Crystal, Symmetry, System, Theory, Remark, Result
cubic Sc2O3, -, C_O defect, r2SCAN with HSE06 band edges, an unsure finite-size correction; a charge may not be stable; the host's gap may be too narrow, transition level above valence band (+4/+3) 2.44 eV; transition level below conduction band (+4/+3) 3.25 eV
InGaZnO4 (amorphous), -, "O atom (bonded to 1 In, 1 Ga and 1 Zn; 2.58 Å from the defect) at interstitial H (charge -1; as H on metal; nearest metals Zn at 1.6 Å, Ga at 1.8 Å, Ga at 2.7 Å, In at 3.1 Å and Ga at 3.3 Å)", HSE06 on r2SCAN geometries, such values missed their lab check; a learned potential made the glass; usually not the lowest form at this charge, quadrupole coupling C_Q of ¹⁷O 4.89 MHz
4H-SiC, P63mc, "vacancy on Si's site, 4H polytype, quasi-cubic (k) Si site, charge +2, no free-carrier scattering, averaged over directions", HSE06 (partly with r2SCAN force constants) + T-matrix and Boltzmann transport, "the same calculation in r2SCAN missed its lab check on dopants that give free carriers; the defect's scattering is probably a little low; the change in the bonds probably reaches beyond the atoms calculated; rough, as its electronic state depends on the k-points; a lower structure may have been missed; this charge state may not be the stable one", threshold defect concentration (lowering the lattice thermal conductivity at 300 K by 10%) 2.1e+18 cm⁻³; threshold defect concentration (lowering the lattice thermal conductivity at 300 K by 50%) 2.8e+19 cm⁻³
"reaction Si(OH)3-OAl(OH)2(H2O) + H2O (aqueous Si–O cleavage, Al silicate cluster model)", -, "microsolvated by 3 additional waters, in pure water, associative channel", PBE0-D3(BJ)/SMD//B3LYP-D4, "this method missed its lab check; the change with temperature is unreliable; the metal has fewer neighbors than in many solids, so may react far more easily than its film; the metal may hold too few waters; forms with a further bridge, which can be much lower, were left out", "log10 of the Eyring rate per bond in s⁻¹ (80 °C, in pure water) 0.3; log10 of the Eyring rate per bond in s⁻¹ (160 °C, in pure water) 2.4"